Relaxed structures from a DFT study of these cases:
- an N vacancy with added 2 F near the interface of Si3N4 on the polar faces of GaN
- an N vacancy near the interface of Si3N4 on the polar faces of GaN

They can include metastable forms and reference structures, such as a clean host or a free molecule. Learned potentials proposed many of the starting structures, and made any amorphous part.

A periodic cell (F2Ga75H21N145Si50, net moment 1 μB), relaxed in r2SCAN:
293
Lattice="11.4786 0 0 -0.4415 11.4701 0 -0.2932 -0.2245 23.9293" pbc="T T T"
H 7.247 10.307 0.017
N 10.161 1.229 0.435
N 0.032 6.631 0.541
N 9.181 4.406 0.68
N 1.688 0.433 0.832
N 6.992 1.968 0.784
N 3.837 2.715 0.838
N 0.759 3.567 0.836
N 6.133 4.981 0.761
N 2.168 8.858 0.826
N 10.54 9.637 0.777
N 4.304 11.091 0.779
N 3.058 5.777 0.853
N 8.305 7.359 0.922
N 5.266 8.08 0.887
N 7.419 10.406 1.006
Ga 8.736 2.5 1.25
Ga 10.136 7.843 1.349
Ga 9.235 10.974 1.315
Ga 6.532 0.278 1.446
Ga 0.403 1.677 1.357
Ga 5.693 3.171 1.407
Ga 10.948 4.877 1.42
Ga 4.752 6.264 1.411
Ga 1.786 7.031 1.361
Ga 0.842 10.185 1.383
Ga 3.372 0.902 1.455
Ga 2.583 4.089 1.463
Ga 7.847 5.565 1.458
Ga 3.918 9.338 1.489
Ga 6.998 8.617 1.556
N 0.359 1.746 3.331
N 8.798 2.511 3.264
N 10.97 4.838 3.339
N 1.696 7.094 3.345
N 10.109 7.853 3.31
N 9.224 10.944 3.293
N 6.536 0.204 3.396
N 3.477 0.953 3.401
N 5.658 3.265 3.364
N 2.573 4.007 3.404
N 7.878 5.557 3.377
N 4.817 6.321 3.379
N 3.913 9.37 3.407
N 0.817 10.128 3.357
N 7.004 8.619 3.459
Ga 1.685 0.456 3.983
Ga 10.093 1.244 3.985
Ga 7.017 2.003 3.959
Ga 3.906 2.739 4.024
Ga 0.806 3.514 3.994
Ga 9.213 4.273 3.98
Ga 6.106 5.035 4.016
Ga 3.027 5.812 3.979
Ga -0.048 6.608 4.012
Ga 8.355 7.342 4.015
Ga 2.125 8.867 4.015
Ga 10.534 9.654 3.974
Ga 7.459 10.435 4.001
Ga 5.231 8.088 4.052
Ga 4.347 11.163 4.051
N 7.014 1.998 5.931
N 9.223 4.284 5.934
N 3.029 5.812 5.945
N 10.535 9.658 5.94
N 1.696 0.468 5.956
N 10.098 1.235 5.951
N 3.912 2.751 5.976
N 0.816 3.517 5.952
N 6.123 5.041 5.959
N -0.057 6.592 5.963
N 8.349 7.355 5.961
N 5.229 8.104 5.987
N 2.136 8.882 5.965
N 7.457 10.426 5.954
N 4.349 11.169 5.997
Ga 6.565 0.221 6.595
Ga 3.452 0.975 6.618
Ga 0.384 1.738 6.618
Ga 8.77 2.502 6.583
Ga 5.682 3.254 6.592
Ga 2.585 4.029 6.591
Ga 10.989 4.797 6.584
Ga 7.891 5.561 6.558
Ga 4.792 6.306 6.592
Ga 1.723 7.094 6.588
Ga 10.112 7.886 6.596
Ga 7.005 8.639 6.564
Ga 3.898 9.382 6.605
Ga 0.821 10.163 6.61
Ga 9.218 10.926 6.601
N 8.767 2.516 8.542
N 11.009 4.803 8.546
N 7.892 5.58 8.504
N 4.8 6.296 8.543
N 1.735 7.098 8.539
N 6.991 8.647 8.513
N 3.894 9.373 8.549
N 6.553 0.213 8.562
N 3.455 0.981 8.581
N 0.395 1.733 8.597
N 5.68 3.254 8.552
N 2.59 4.024 8.553
N 10.123 7.916 8.566
N 0.838 10.167 8.59
N 9.215 10.931 8.569
Ga 9.221 4.315 9.119
Ga -0.028 6.605 9.125
Ga 8.325 7.378 9.085
Ga 5.227 8.093 9.126
Ga 10.091 1.248 9.198
Ga 7.004 1.994 9.192
Ga 3.912 2.761 9.212
Ga 0.849 3.515 9.226
Ga 6.142 5.033 9.158
Ga 3.03 5.8 9.188
Ga 2.143 8.871 9.222
Ga 10.563 9.719 9.245
Ga 7.445 10.414 9.183
Ga 4.327 11.155 9.17
Ga 1.719 0.46 9.287
N 8.338 7.428 11.019
N 10.064 1.267 11.146
N 9.23 4.372 11.056
N 6.181 5.012 11.128
N 3.027 5.785 11.136
N -0.028 6.653 11.084
N 5.22 8.049 11.062
N 4.284 11.107 11.118
N 7.011 1.98 11.169
N 3.921 2.768 11.178
N 0.848 3.526 11.225
N 2.152 8.837 11.194
N 7.426 10.408 11.156
N 1.736 0.443 11.301
N 10.578 9.776 11.311
Ga 10.107 7.948 11.513
Ga 11.003 4.867 11.627
Ga 6.486 0.173 11.72
Ga 8.784 2.599 11.712
Ga 7.917 5.665 11.676
Ga 4.81 6.254 11.709
Ga 6.947 8.62 11.695
Ga 3.516 0.983 11.848
Ga 5.693 3.241 11.782
Ga 1.742 7.051 11.823
Ga 3.934 9.298 11.753
Ga 0.354 1.722 11.856
Ga 2.613 4.043 11.919
Ga 9.116 11.021 11.871
Ga 0.941 10.112 12.018
F 8.996 8.867 13.343
H 0.174 1.576 13.397
N 6.081 -0.033 13.543
H 3.927 1.189 13.501
N 8.907 3.062 13.567
N 10.939 5.145 13.598
N 8.366 6.018 13.552
N 4.965 6.058 13.616
N 6.734 8.258 13.57
F 10.751 7.705 13.654
N 5.56 3.151 13.846
N 2.92 4.194 13.809
N 1.697 6.984 13.79
N 4.026 8.704 13.778
N 8.982 0.091 13.938
H 0.038 4.371 13.966
N 1.506 9.739 13.988
H 6.525 3.369 14.114
Si 9.232 4.675 14.087
Si 8.192 7.619 14.109
H 4.313 9.631 14.131
Si 5.356 7.57 14.235
Si 4.521 4.599 14.354
Si 0.177 6.585 14.384
Si 5.462 1.302 14.511
H 0.44 2.597 14.503
Si 2.432 8.345 14.523
H 9.286 11.064 14.466
Si 6.926 11.236 14.634
Si 8.764 1.787 14.712
N 0.546 3.338 15.206
N 7.175 1.423 15.256
Si 2.174 3.838 15.291
Si 0.867 10.574 15.263
N 1.497 0.783 15.497
N 9.229 4.399 15.746
N 10.642 10.631 15.682
N 8.502 7.933 15.788
N 4.612 0.399 15.911
N 10.039 1.845 15.917
N 3.371 2.686 15.862
N 5.681 7.636 15.935
N 6.577 10.186 15.92
N -0.325 6.737 16.031
N 4.693 4.796 16.085
Si 10.589 3.449 16.193
N 2.802 8.032 16.217
Si -0.147 0.802 16.268
Si 2.995 1.129 16.299
N 1.944 5.212 16.405
H 9.1 5.166 16.394
Si 7.027 8.607 16.434
Si 9.828 7.58 16.861
N 1.278 10.027 16.912
Si 5.252 10.852 16.927
H 6.393 2.017 17.04
Si 4.531 3.307 16.99
Si 4.375 7.915 16.955
Si 3.451 5.368 17.205
Si 0.511 5.691 17.214
Si -0.377 10.204 17.307
N 11.056 4.178 17.64
Si 2.501 9.164 17.624
N 4.247 9.564 17.57
N 5.685 2.323 17.718
H 6.809 6.03 17.814
N 2.559 1.332 17.939
N 10.31 8.896 17.924
N -0.173 0.321 17.996
N 9.393 6.432 18.048
N 4.064 6.663 18.119
N 7.095 8.751 18.143
N 6.854 0.104 18.173
N 3.486 3.976 18.199
H 2.008 0.601 18.36
N 0.608 6.72 18.609
H 8.718 2.121 18.67
Si 7.923 5.982 18.772
Si 2.657 2.712 18.945
Si 7.372 10.345 18.878
N 9.615 2.185 19.145
Si 10.044 3.86 19.079
Si 5.916 1.257 19.154
N 8.346 4.42 19.323
N 2.099 8.831 19.348
Si 10.35 0.671 19.43
Si 10.554 6.493 19.364
N 8.979 10.648 19.497
Si 10.108 9.275 19.637
Si 6.498 8.11 19.718
Si 4.274 6.255 19.842
N 4.974 -0.075 19.953
N 1.282 3.015 19.967
Si 1.602 7.253 19.967
N 3.8 2.288 20.128
N 10.911 4.964 20.082
N 5.423 4.884 20.165
N 7.499 6.845 20.229
N 2.561 5.843 20.288
N 9.892 7.75 20.304
N 4.893 7.906 20.275
N 6.635 9.739 20.31
N 6.397 2.464 20.363
Si 7.107 4.033 20.434
N 2.135 0.305 20.515
Si 1.114 4.639 20.624
N -0.036 9.875 20.589
Si 1.712 10.051 20.593
Si 3.77 0.727 20.801
Si 4.891 3.35 20.758
Si 4.776 9.726 20.805
N 10.983 0.919 21.136
Si 1.122 1.584 21.062
H -0.401 10.688 21.105
Si 8.69 7.354 21.466
H 0.157 8.225 21.528
N 0.699 7.362 21.571
N 3.136 9.867 21.678
Si 7.257 10.083 21.913
N 8.359 0.273 22.139
N 7.361 4.297 22.167
N 0.764 4.822 22.326
N 8.201 8.732 22.306
N 4.516 3.627 22.413
N 9.542 6.019 22.36
N 5.527 10.137 22.399
H 7.559 0.81 22.497
N 4.075 0.931 22.474
Si 9.799 1.248 22.506
N 1.671 2.295 22.538
N 10.117 3.025 22.513
H 5.491 6.111 22.555
Si -0.168 6.232 22.659
Si 8.966 4.388 22.837
Si 5.785 4.716 22.944
Si 3.426 2.398 23.049
Si 0.374 3.343 23.048
Si 4.051 10.821 22.964
H 1.933 8.633 23.733
H 10.18 9.398 23.685
H 7.958 7.287 23.841
H 5.011 7.91 23.797

A periodic cell (F2Ga75H21N145Si50, net moment 1 μB), relaxed in r2SCAN:
293
Lattice="11.4786 0 0 -0.4415 11.4701 0 -0.2932 -0.2245 23.9293" pbc="T T T"
H 7.253 10.292 0.017
N 10.162 1.229 0.435
N 0.031 6.63 0.541
N 9.18 4.405 0.682
N 1.69 0.43 0.83
N 6.993 1.964 0.785
N 3.837 2.714 0.84
N 0.759 3.567 0.836
N 6.132 4.98 0.764
N 2.171 8.855 0.823
N 10.543 9.633 0.774
N 4.303 11.091 0.781
N 3.06 5.775 0.853
N 8.305 7.355 0.924
N 5.267 8.078 0.888
N 7.42 10.402 1.006
Ga 8.737 2.497 1.25
Ga 10.136 7.84 1.347
Ga 9.237 10.97 1.311
Ga 6.533 0.273 1.442
Ga 0.406 1.675 1.353
Ga 5.694 3.168 1.406
Ga 10.948 4.875 1.419
Ga 4.752 6.261 1.412
Ga 1.787 7.028 1.358
Ga 0.845 10.181 1.38
Ga 3.374 0.9 1.455
Ga 2.584 4.088 1.463
Ga 7.847 5.561 1.461
Ga 3.92 9.336 1.488
Ga 7 8.613 1.557
N 0.364 1.736 3.328
N 8.802 2.501 3.263
N 10.974 4.83 3.337
N 1.702 7.087 3.344
N 10.113 7.845 3.307
N 9.228 10.934 3.289
N 6.54 0.194 3.394
N 3.482 0.944 3.402
N 5.662 3.257 3.364
N 2.579 4 3.403
N 7.882 5.548 3.379
N 4.822 6.313 3.38
N 3.918 9.362 3.406
N 0.823 10.119 3.354
N 7.009 8.61 3.46
Ga 1.691 0.446 3.981
Ga 10.099 1.232 3.982
Ga 7.02 1.992 3.957
Ga 3.91 2.731 4.023
Ga 0.811 3.504 3.989
Ga 9.218 4.263 3.977
Ga 6.109 5.026 4.016
Ga 3.033 5.804 3.978
Ga -0.042 6.6 4.006
Ga 8.359 7.333 4.013
Ga 2.131 8.859 4.015
Ga 10.539 9.645 3.97
Ga 7.464 10.426 3.999
Ga 5.235 8.08 4.052
Ga 4.354 11.154 4.053
N 10.107 1.213 5.947
N 7.02 1.981 5.929
N 0.828 3.5 5.945
N 9.23 4.267 5.931
N 3.039 5.799 5.944
N 10.543 9.643 5.935
N 1.705 0.451 5.954
N 3.921 2.736 5.974
N 6.129 5.028 5.96
N -0.047 6.578 5.955
N 8.356 7.341 5.959
N 5.237 8.091 5.987
N 2.146 8.871 5.966
N 7.466 10.411 5.952
N 4.359 11.154 6
Ga 6.576 0.203 6.6
Ga 3.461 0.961 6.616
Ga 0.394 1.721 6.61
Ga 8.778 2.48 6.574
Ga 5.69 3.238 6.589
Ga 2.595 4.016 6.588
Ga 11.001 4.781 6.57
Ga 7.899 5.546 6.555
Ga 4.8 6.296 6.595
Ga 1.732 7.082 6.582
Ga 10.121 7.871 6.587
Ga 7.012 8.625 6.564
Ga 3.908 9.367 6.61
Ga 0.825 10.148 6.612
Ga 9.225 10.904 6.603
N 8.78 2.48 8.529
N 5.692 3.234 8.548
N 2.606 4.008 8.549
N 11.029 4.782 8.527
N 7.904 5.557 8.503
N 4.811 6.286 8.548
N 1.746 7.084 8.532
N 7.003 8.627 8.512
N 6.57 0.186 8.57
N 3.466 0.964 8.578
N 0.408 1.711 8.587
N 10.135 7.893 8.553
N 3.909 9.354 8.557
N 0.839 10.147 8.594
N 9.222 10.895 8.574
Ga 9.243 4.279 9.085
Ga -0.017 6.585 9.108
Ga 8.342 7.362 9.074
Ga 5.25 8.08 9.145
Ga 10.108 1.211 9.186
Ga 7.015 1.971 9.188
Ga 3.925 2.745 9.212
Ga 0.865 3.492 9.214
Ga 6.147 5.014 9.153
Ga 3.038 5.787 9.186
Ga 2.151 8.855 9.218
Ga 7.455 10.381 9.21
Ga 4.34 11.141 9.17
Ga 1.73 0.44 9.283
Ga 10.567 9.684 9.26
N 9.268 4.31 11.009
N 8.366 7.396 11.006
N 10.092 1.209 11.128
N 6.185 4.998 11.122
N 3.033 5.778 11.133
N -0.012 6.623 11.063
N 5.262 8.044 11.088
N 4.3 11.099 11.116
N 7.023 1.955 11.166
N 3.938 2.757 11.178
N 0.869 3.494 11.211
N 2.163 8.828 11.185
N 7.439 10.355 11.198
N 1.753 0.42 11.289
N 10.571 9.72 11.373
Ga 10.118 7.881 11.537
Ga 11.028 4.836 11.598
Ga 7.955 5.609 11.598
Ga 6.501 0.146 11.726
Ga 8.813 2.542 11.669
Ga 4.818 6.25 11.708
Ga 3.948 9.292 11.733
Ga 3.53 0.973 11.846
Ga 5.71 3.229 11.788
Ga 1.742 7.045 11.81
Ga 7.012 8.542 11.768
Ga 0.371 1.694 11.851
Ga 2.624 4.031 11.914
Ga 9.132 10.989 11.897
Ga 0.951 10.1 12.026
H 0.224 1.539 13.391
N 8.504 5.85 13.391
H 3.934 1.194 13.489
N 9.045 2.94 13.512
N 6.092 -0.031 13.551
N 10.996 5.16 13.566
N 4.889 6.116 13.619
F 10.47 7.792 13.65
N 6.862 8.073 13.625
N 2.91 4.217 13.802
N 1.569 7.082 13.762
N 4.017 8.753 13.753
N 5.565 3.181 13.856
N 9.007 0.021 13.964
H 0.179 4.47 13.955
Si 9.338 4.544 14.005
N 1.515 9.788 13.985
H 6.519 3.415 14.146
H 4.272 9.687 14.113
Si 5.327 7.629 14.226
Si 0.039 6.688 14.334
Si 4.504 4.639 14.356
Si 5.491 1.323 14.515
H 0.464 2.595 14.491
Si 7.83 6.933 14.474
Si 2.405 8.378 14.517
H 9.297 10.991 14.517
Si 6.94 11.246 14.641
Si 8.821 1.744 14.707
N 7.212 1.443 15.231
N 0.563 3.334 15.194
Si 2.175 3.86 15.29
Si 0.865 10.591 15.272
F 7.092 5.808 15.388
N 1.503 0.792 15.516
N 9.282 4.344 15.672
N 10.642 10.638 15.687
N 8.484 7.915 15.794
N 4.626 0.429 15.908
N 10.063 1.828 15.937
N 3.369 2.707 15.86
N 5.627 7.762 15.922
N 6.588 10.227 15.937
N -0.372 6.772 16.008
N 4.645 4.828 16.085
Si 10.623 3.434 16.188
N 2.785 8.06 16.204
Si -0.128 0.8 16.291
Si 3.004 1.15 16.3
H 9.039 5.089 16.306
N 1.921 5.237 16.395
Si 7.031 8.651 16.431
Si 9.789 7.586 16.871
N 1.258 10.03 16.916
Si 5.246 10.876 16.935
Si 4.518 3.341 16.991
Si 4.347 7.955 16.96
H 6.391 2.056 17.052
Si 3.418 5.395 17.207
Si 0.484 5.721 17.186
Si -0.393 10.199 17.312
N 11.05 4.195 17.629
Si 2.483 9.187 17.634
N 4.218 9.603 17.583
N 5.675 2.356 17.721
H 6.776 6.06 17.849
N 2.567 1.344 17.941
N 10.276 8.906 17.93
N -0.167 0.316 18.012
N 9.381 6.428 18.057
N 4.037 6.693 18.117
N 7.082 8.78 18.145
N 6.844 0.13 18.181
N 3.467 4 18.202
H 2.015 0.61 18.358
N 0.589 6.739 18.593
H 8.722 2.127 18.659
Si 7.908 5.992 18.782
Si 2.651 2.727 18.946
Si 7.36 10.368 18.886
N 9.617 2.197 19.137
Si 10.036 3.875 19.069
Si 5.901 1.279 19.159
N 8.335 4.426 19.326
Si 10.347 0.682 19.434
Si 10.543 6.504 19.362
N 2.082 8.844 19.352
N 8.968 10.666 19.506
Si 10.093 9.288 19.645
Si 6.492 8.125 19.716
Si 4.26 6.272 19.837
N 4.967 -0.061 19.958
N 1.275 3.023 19.968
Si 1.585 7.262 19.957
N 3.795 2.3 20.128
N 10.906 4.975 20.077
N 5.411 4.9 20.168
N 7.491 6.86 20.238
N 2.546 5.855 20.281
N 9.884 7.76 20.308
N 4.885 7.921 20.272
N 6.627 9.753 20.315
N 6.386 2.478 20.37
Si 7.099 4.043 20.438
N 2.128 0.314 20.516
Si 1.105 4.648 20.619
N -0.048 9.885 20.599
Si 1.701 10.06 20.6
Si 3.763 0.738 20.803
Si 4.881 3.367 20.762
Si 4.77 9.738 20.806
N 10.978 0.93 21.139
Si 1.117 1.594 21.062
H -0.411 10.7 21.111
Si 8.683 7.367 21.471
H 0.145 8.231 21.528
N 0.688 7.368 21.567
N 3.127 9.875 21.681
Si 7.25 10.095 21.916
N 8.352 0.285 22.143
N 7.356 4.305 22.171
N 0.758 4.828 22.323
N 8.198 8.747 22.311
N 4.508 3.637 22.418
N 9.536 6.027 22.363
N 5.52 10.145 22.403
H 7.553 0.823 22.505
N 4.069 0.938 22.476
Si 9.794 1.255 22.506
N 1.668 2.301 22.539
N 10.113 3.032 22.516
H 5.486 6.117 22.564
Si -0.174 6.237 22.657
Si 8.961 4.394 22.838
Si 5.78 4.722 22.948
Si 0.371 3.35 23.047
Si 4.044 10.827 22.964
Si 3.421 2.404 23.052
H 1.938 8.63 23.73
H 10.181 9.394 23.682
H 7.957 7.279 23.842
H 5.012 7.907 23.797

A periodic cell (F2Ga75H21N145Si50, charge +1), relaxed in r2SCAN:
293
Lattice="11.4786 0 0 -0.4415 11.4701 0 -0.2932 -0.2245 23.9293" pbc="T T T"
H 7.257 10.305 0.024
N 10.164 1.229 0.446
N 0.035 6.628 0.55
N 9.188 4.404 0.688
N 1.692 0.432 0.844
N 6.999 1.966 0.797
N 3.844 2.713 0.843
N 0.765 3.565 0.843
N 6.137 4.981 0.766
N 2.173 8.856 0.833
N 10.545 9.635 0.786
N 4.31 11.089 0.784
N 3.062 5.776 0.867
N 8.311 7.356 0.93
N 5.271 8.078 0.895
N 7.425 10.404 1.014
Ga 8.743 2.499 1.252
Ga 9.239 10.972 1.319
Ga 6.536 0.274 1.447
Ga 0.408 1.677 1.36
Ga 5.698 3.171 1.409
Ga 10.954 4.875 1.423
Ga 4.758 6.262 1.413
Ga 1.79 7.029 1.365
Ga 10.14 7.841 1.352
Ga 0.848 10.182 1.387
Ga 3.379 0.9 1.456
Ga 2.588 4.085 1.466
Ga 7.851 5.562 1.461
Ga 3.923 9.337 1.493
Ga 7.005 8.615 1.56
N 0.363 1.743 3.339
N 8.804 2.508 3.272
N 10.975 4.836 3.344
N 10.114 7.85 3.317
N 9.229 10.941 3.301
N 6.541 0.2 3.402
N 3.483 0.95 3.407
N 5.663 3.263 3.37
N 2.578 4.004 3.41
N 7.884 5.553 3.383
N 4.823 6.319 3.385
N 1.7 7.092 3.353
N 3.917 9.367 3.413
N 0.822 10.126 3.364
N 7.011 8.616 3.466
Ga 1.69 0.454 3.983
Ga 10.099 1.241 3.989
Ga 7.021 2 3.957
Ga 3.911 2.736 4.025
Ga 0.811 3.511 3.995
Ga 9.219 4.27 3.981
Ga 6.111 5.032 4.017
Ga 3.033 5.809 3.978
Ga -0.043 6.606 4.016
Ga 8.36 7.339 4.017
Ga 2.13 8.864 4.017
Ga 10.539 9.651 3.976
Ga 7.464 10.432 4.003
Ga 5.236 8.085 4.053
Ga 4.353 11.16 4.053
N 7.019 1.994 5.933
N 9.227 4.281 5.938
N 3.033 5.809 5.947
N 10.539 9.654 5.944
N 1.699 0.464 5.96
N 10.103 1.23 5.957
N 3.917 2.747 5.979
N 0.82 3.513 5.956
N 6.128 5.037 5.962
N -0.054 6.589 5.969
N 8.355 7.352 5.965
N 5.234 8.1 5.991
N 2.14 8.879 5.97
N 7.462 10.423 5.958
N 4.353 11.165 6
Ga 6.569 0.217 6.595
Ga 3.457 0.971 6.617
Ga 0.39 1.734 6.618
Ga 8.774 2.499 6.583
Ga 5.686 3.25 6.591
Ga 2.59 4.026 6.59
Ga 10.993 4.793 6.585
Ga 7.895 5.557 6.558
Ga 4.796 6.302 6.591
Ga 1.728 7.09 6.588
Ga 10.117 7.884 6.598
Ga 7.009 8.635 6.565
Ga 3.904 9.378 6.604
Ga 0.825 10.159 6.61
Ga 9.222 10.921 6.603
N 8.773 2.51 8.542
N 11.013 4.798 8.546
N 7.897 5.575 8.504
N 4.805 6.289 8.542
N 1.739 7.093 8.539
N 6.996 8.642 8.514
N 3.899 9.368 8.548
N 6.558 0.208 8.562
N 3.459 0.975 8.578
N 0.4 1.727 8.598
N 5.685 3.248 8.55
N 2.594 4.019 8.551
N 10.128 7.913 8.569
N 0.84 10.16 8.59
N 9.22 10.924 8.571
Ga 9.225 4.31 9.119
Ga -0.024 6.601 9.126
Ga 8.33 7.373 9.086
Ga 5.231 8.087 9.123
Ga 10.095 1.242 9.198
Ga 7.009 1.989 9.19
Ga 3.916 2.756 9.21
Ga 0.855 3.511 9.225
Ga 6.146 5.026 9.157
Ga 3.035 5.795 9.187
Ga 2.149 8.865 9.219
Ga 10.567 9.714 9.246
Ga 7.447 10.409 9.184
Ga 4.331 11.15 9.171
Ga 1.725 0.453 9.283
N 8.343 7.422 11.018
N 10.069 1.259 11.144
N 9.235 4.366 11.053
N 6.184 5.003 11.126
N 3.03 5.781 11.133
N -0.026 6.65 11.082
N 5.224 8.042 11.058
N 4.287 11.1 11.114
N 7.015 1.975 11.164
N 3.921 2.761 11.17
N 0.851 3.521 11.221
N 2.156 8.832 11.188
N 7.426 10.404 11.156
N 1.735 0.433 11.282
N 10.579 9.769 11.308
Ga 10.109 7.94 11.527
Ga 11.006 4.862 11.629
Ga 6.484 0.172 11.72
Ga 8.788 2.593 11.71
Ga 7.92 5.658 11.677
Ga 4.814 6.247 11.709
Ga 6.95 8.613 11.694
Ga 5.69 3.229 11.777
Ga 1.746 7.046 11.822
Ga 3.94 9.292 11.75
Ga 3.512 0.975 11.858
Ga 0.361 1.715 11.852
Ga 2.618 4.037 11.919
Ga 9.114 11.016 11.871
Ga 0.948 10.107 12.012
F 9.001 8.859 13.332
H 0.195 1.548 13.39
N 6.088 -0.009 13.547
H 3.822 1.14 13.46
N 8.372 6.014 13.547
N 8.916 3.057 13.562
N 10.946 5.141 13.594
N 4.976 6.051 13.614
F 10.756 7.698 13.64
N 6.738 8.256 13.565
N 2.924 4.195 13.805
N 1.701 6.985 13.784
N 4.031 8.704 13.767
N 8.999 0.079 13.922
N 5.561 3.13 13.853
H 0.044 4.367 13.969
N 1.504 9.742 13.972
H 6.528 3.362 14.105
Si 9.24 4.672 14.086
Si 8.195 7.614 14.109
H 4.318 9.629 14.128
Si 5.361 7.566 14.234
Si 4.523 4.597 14.358
Si 0.183 6.581 14.383
H 0.453 2.59 14.509
Si 2.435 8.347 14.516
H 9.302 11.055 14.461
Si 5.528 1.317 14.553
Si 6.944 11.224 14.628
Si 8.79 1.783 14.707
N 0.553 3.338 15.201
N 7.21 1.415 15.267
Si 2.178 3.84 15.291
Si 0.871 10.575 15.257
N 1.507 0.782 15.496
N 9.236 4.394 15.743
N 10.647 10.633 15.676
N 8.506 7.93 15.785
N 4.633 0.418 15.906
N 10.055 1.842 15.913
N 3.378 2.692 15.86
N 5.685 7.637 15.931
N 6.588 10.184 15.916
N -0.321 6.736 16.027
N 4.698 4.798 16.086
Si 10.598 3.448 16.194
N 2.808 8.035 16.207
Si -0.134 0.8 16.272
Si 3.004 1.135 16.296
N 1.948 5.216 16.4
H 9.1 5.159 16.393
Si 7.034 8.604 16.436
Si 9.832 7.577 16.861
N 1.281 10.02 16.901
Si 5.265 10.855 16.928
Si 4.536 3.312 16.996
Si 4.379 7.917 16.95
H 6.414 2.035 17.062
Si 3.453 5.371 17.206
Si 0.516 5.692 17.214
Si -0.373 10.199 17.302
N 11.064 4.178 17.64
Si 2.505 9.165 17.621
N 4.251 9.57 17.559
N 5.692 2.332 17.725
H 6.813 6.028 17.816
N 2.57 1.332 17.936
N 10.312 8.894 17.922
N -0.164 0.316 17.996
N 9.398 6.428 18.047
N 4.066 6.668 18.117
N 7.098 8.751 18.143
N 6.859 0.105 18.174
N 3.486 3.979 18.2
H 2.022 0.598 18.358
N 0.613 6.721 18.608
H 8.72 2.12 18.687
Si 7.928 5.98 18.775
Si 2.664 2.711 18.948
Si 7.377 10.346 18.88
N 9.626 2.184 19.145
Si 10.051 3.859 19.082
Si 5.919 1.257 19.161
N 8.354 4.418 19.328
N 2.104 8.833 19.346
Si 10.358 0.668 19.432
Si 10.559 6.492 19.364
N 8.986 10.647 19.497
Si 10.114 9.273 19.636
Si 6.503 8.109 19.719
Si 4.278 6.255 19.843
N 4.98 -0.078 19.957
N 1.291 3.014 19.973
Si 1.607 7.254 19.968
N 3.812 2.285 20.126
N 10.919 4.964 20.084
N 5.428 4.884 20.169
N 7.504 6.844 20.231
N 2.566 5.844 20.289
N 9.897 7.748 20.304
N 4.897 7.907 20.275
N 6.642 9.737 20.313
N 6.405 2.462 20.37
Si 7.113 4.032 20.438
N 2.141 0.305 20.516
Si 1.121 4.639 20.626
N -0.03 9.874 20.588
Si 1.718 10.051 20.593
Si 3.777 0.725 20.804
Si 4.898 3.349 20.762
Si 4.782 9.723 20.808
N 10.989 0.918 21.142
Si 1.129 1.583 21.067
H -0.396 10.683 21.107
Si 8.696 7.354 21.468
H 0.16 8.225 21.53
N 0.703 7.362 21.575
N 3.14 9.865 21.681
Si 7.263 10.079 21.917
N 8.366 0.27 22.146
N 7.366 4.297 22.174
N 0.77 4.821 22.331
N 8.208 8.729 22.313
N 4.521 3.626 22.418
N 9.548 6.018 22.366
N 5.534 10.134 22.404
H 7.562 0.811 22.489
N 4.08 0.929 22.478
Si 9.803 1.248 22.507
N 1.676 2.292 22.545
N 10.122 3.023 22.522
H 5.494 6.113 22.563
Si -0.163 6.231 22.661
Si 8.971 4.388 22.841
Si 5.789 4.716 22.947
Si 4.057 10.818 22.965
Si 3.431 2.397 23.053
Si 0.381 3.343 23.051
H 1.937 8.63 23.741
H 10.182 9.395 23.694
H 7.965 7.285 23.848
H 5.017 7.91 23.805
